First-principles data

Calculations on an Au substitutional on Mg (AuMg) (next to 4 In and 8 Mg) in Mg₆AgIn (No. 123) (1 out of 24) with PET-OMat-S (machine-learned potential) yield a substitution energy of -0.78 eV.

With PBE, we obtain for Br substituting for Se in CdZn2S2Se (Imm2) (1 in 5) a substitution energy of 1.00 eV.

With PBE+D3(BJ), we obtain for a S substitutional on Se (SSe) in SbSeI (No. 62) (1 out of 8) a substitution energy of -0.17 eV.

Calculations on an In substitutional on Cd (InCd) in H₂CdO₂ (No. 164) (ε_biaxial = +1%, strain plane (0001) in the ordered-cell basis, doping level 1/6) with PBE (remark: doubtful: it includes the strain energy of another functional's geometry) yield a substitution energy of 0.01 eV.

Calculations on Y substituting for La in La2Pd5Au5 (P-3m1) (1 in 6) with r²SCAN (remark: doubtful: it includes the strain energy of another functional's geometry) yield a substitution energy of 0.42 eV.

Calculations on a Sc substitutional on Nb (Sc(Nb)) (site 1 of 2) in Ta₃Nb₂VC₃ (No. 156) (1 out of 8) with MACE-MPA-0 (machine-learned potential) yield a substitution energy of 0.23 eV.

Calculations on a Mo substitutional on Ti (MoTi) (site 2 of 2) in WTi₃C₄ (No. 166) (1 out of 12) with r²SCAN (remark: doubtful: it includes the strain energy of another functional's geometry) yield a substitution energy of 1.74 eV.

Calculations on a Cd substitutional on In (CdIn) (4-fold site) in Zn₃In₂Te₆ (No. 156) (1 out of 6) with PBEsol (remark: doubtful: it includes the strain energy of another functional's geometry) yield a substitution energy of -0.01 eV.